First-principles data

| Crystal | Functional | Specific grain-boundary energy [J/m2] |
|---|---|---|
| (31-40) ruthenium grain boundary | r²SCAN (on a learned potential's structure, mesh ang: 32) | 1.98 |
| Cu Σ13(320) grain boundary | r²SCAN (on a learned potential's structure, mesh ang: 32) | 0.83 |